{"compound": "wurtzite GaN with Lu on 50% of the cation sites", "system": "stress-free, one quasi-random Ga24Lu24N48 cell", "method": "HSE06 on r2SCAN+rVV10 geometries", "remark": "this method missed its lab check", "theoretical band gap (counting any defect levels) [eV]": 3.19}
{"compound": "non-crystalline Al2O3 carrying 7.2 fluorine atoms per nm² of surface", "system": "surface Al atom (bonded to 2 F and 2 O; 1.0 Å below the surface's top heavy atom)", "method": "HSE06 ΔSCF on r2SCAN+rVV10 geometries", "remark": "its lab check passed, but had no case like this; one small patch, and a learned potential made the glass; the surface is metastable, as it has a lower form", "core-level Al 2p3/2 binding-energy shift (relative to the substrate's own line) [eV]": 0.00}
{"compound": "amorphous InGaZnO4 (cooled at 270 K/ps)", "system": "13 non-hydroxyl O atoms (those within 4 Å of the defect) at interstitial H (charge -1; as a hydroxyl; nearest metals Ga at 2.4 Å, In at 2.6 Å, In at 2.6 Å, Zn at 3.0 Å and Ga at 3.2 Å)", "method": "r2SCAN", "remark": "not checked against measurements; a learned potential made the glass; it may ionize in a larger cell; metals trap two of the electrons, and in HSE06 such forms are almost never as stable as charge +1; includes a lasting rearrangement of the glass; without the cell's charged background, about 0.2 eV higher per unit of positive charge", "mean initial-state O 1s binding-energy shift (relative to the same atoms without the defect) [eV]": 0.08}
{"compound": "Al at the bcc Mo Σ5 (210)[001] symmetric tilt GB", "system": "one solute atom per 0.89 nm²", "method": "PBEsol", "remark": "only its sign in r2SCAN was checked against measurements", "Rice-Wang change in the work of separation per solute atom (negative if embrittling) (solute at its most stable site on either fracture surface) [eV]": -1.10}